Calculated properties

Formula	Method	Remark	Energy of the substitutional P above the most stable state of P there [eV]	Energy of the pair of substitutional P and a vacancy on Ru sites above the most stable state of P there [eV]	Energy of the P interstitial or interstitialcy above the most stable state of P there [eV]
P diffusion along the (10-13)[1-210] symmetric tilt grain boundary in hcp Ru	RPBE	the same calculation in r2SCAN missed its lab check	0.00	1.32	0.18